[r²SCAN] Th2Os2Si2C (C2/m, #12): closest Os–C contact distance = 1.91 angstrom, closest Os–Si contact distance = 2.42 angstrom, closest Th–C contact distance = 2.75 angstrom
[r2SCAN+U] NiV9O15 (P-1, #2): DOS(E_F) = 0.21 per eV per atom
[r2SCAN+rVV10] Y6Bi3SbTe2 (C2/m, #12): real part of the relative permittivity at 633 nm = 10, dielectric loss factor ε″ at 633 nm wavelength = 7.5
[r²SCAN] Mg2AgAu (Fm-3m): elastic stiffness constant C11 = 103 GPa, elastic stiffness constant C12 = 72.9 GPa, elastic stiffness constant C44 = 57.7 GPa
[r2SCAN with spin–orbit coupling] BaS3 (Aea2): spin-orbit-induced spin splitting in the valence band = 0.00 meV, conduction-band spin splitting Δ_c = 0.00 meV
[r²SCAN] V3Mn2Fe (P4/mmm, #123): number of 3d electrons per vanadium atom in filled states = 3.9, E_F-referenced center of mass of the occupied V 3d partial DOS = -2.05 eV, number of 3d electrons per manganese atom in filled states = 5.8, E_F-referenced center of mass of the occupied Mn 3d partial DOS = -2.56 eV, number of 3d electrons per iron atom in filled states = 6.7, E_F-referenced center of mass of the occupied Fe 3d partial DOS = -3.17 eV
[r2SCAN+rVV10 shifted to the HSE06 gap] FrCeTe2 (R-3m, #166): calculated excess of the optical onset over the energy gap = 1.18 eV, photon energy at which the direct absorption coefficient reaches 10 μm⁻¹ = 3.57 eV, direct optical absorption coefficient α at λ = 589 nm = 0.00 per μm, ideal solar cell efficiency for a 0.5 μm thick absorber with direct absorption only = 6.3 %
[r²SCAN] CoPt4Cu5 (P-1, #2): Co-3d N(E_F) per eV per Co atom = 0.87, Pt-5d N(E_F) per eV per Pt atom = 0.57, Cu-3d N(E_F) per eV per Cu atom = 0.20